Computed values

Q: What does r2SCAN+rVV10 give for Ta(SeO3)F3 (No. 143)?
A: The formation enthalpy is -2.44 eV/atom.

Q: What does r2SCAN meta-GGA give for calcium iridium silicide (Ca2IrSi3) (No. 191)?
A: The formation enthalpy is -0.68 eV/atom.

Experimentally, CsNO3 (P31) has a formation enthalpy of -1.0506 eV/atom (298 K).
Task: estimate the r2SCAN+rVV10 result for CsNO3 (cesium nitrate) (No. 62).
Answer: formation enthalpy -1.14 eV/atom

Q: What does r2SCAN meta-GGA give for CsSb4O6I (No. 191)?
A: The formation enthalpy is -1.44 eV/atom.

Task: estimate the r2SCAN meta-GGA result for Ni8SiSe15 (No. 8).
Answer: formation enthalpy -0.30 eV/atom

Experimentally, BaSO4 (Pnma) has a formation enthalpy of -1473 kJ/mol (barite, 298 K).
Q: What does r2SCAN meta-GGA give for barite (barium sulfate)?
A: The formation enthalpy is -2.45 eV/atom.

Q: What does GGA-PBEsol give for Zr8AgAl2Pb4N4 (Pm)?
A: The formation enthalpy is -0.92 eV/atom.

Q: What does r2SCAN+rVV10 give for NaMg2HfZr2 intermetallic (No. 187)?
A: The formation enthalpy is 0.08 eV/atom.

Q: What does r2SCANh give for Y7Sc4SbN12 (No. 156)?
A: The formation enthalpy is -1.75 eV/atom.

Task: estimate the r2SCAN+rVV10 result for Tl13Sb5O2 (No. 13).
Answer: formation enthalpy -0.21 eV/atom

Task: estimate the GGA-PBEsol result for Be3Ga2Si6O18 (No. 192).
Answer: formation enthalpy -2.69 eV/atom

Task: estimate the r2SCAN meta-GGA result for palladium tin telluride (Pd5SnTe2) (No. 139).
Answer: formation enthalpy -0.31 eV/atom

Q: What does r2SCAN meta-GGA give for Rh3Bi4 intermetallic (No. 12)?
A: The formation enthalpy is -0.17 eV/atom.

Task: estimate the GGA-PBEsol result for titanium chromium cobalt antimonide (Ti2CrCo3Sb3) (No. 44).
Answer: formation enthalpy -0.44 eV/atom

Q: What does r2SCAN meta-GGA give for ThGeTe (No. 44)?
A: The formation enthalpy is -1.14 eV/atom.

Q: What does r2SCAN+rVV10 give for lithium bismuth oxide (Li3BiO4) (No. 13)?
A: The formation enthalpy is -1.72 eV/atom.

Q: What does r2SCAN meta-GGA give for Al8CO4N4 (P63mc)?
A: The formation enthalpy is -1.96 eV/atom.

Q: What does r2SCAN meta-GGA give for PbBiInSn6Te9 (No. 143)?
A: The formation enthalpy is -0.29 eV/atom.

Task: estimate the r2SCAN+rVV10 result for CsSi3P2 (No. 12).
Answer: formation enthalpy -0.34 eV/atom

Task: estimate the r2SCAN meta-GGA result for Sm6Ge2RuS14 (P3).
Answer: formation enthalpy -1.73 eV/atom

Q: What does r2SCAN+rVV10 give for Tl2ScSbSe4 (R-3m)?
A: The formation enthalpy is -0.91 eV/atom.

Task: estimate the r2SCAN+rVV10 result for NbCu3Po4 (No. 215).
Answer: formation enthalpy -0.08 eV/atom

Q: What does r2SCAN meta-GGA give for Ti17TaIr18 intermetallic (No. 123)?
A: The formation enthalpy is -0.93 eV/atom.

Q: What does r2SCAN meta-GGA give for barium zinc aluminum silicide (BaZnAl4Si2) (No. 160)?
A: The formation enthalpy is -0.10 eV/atom.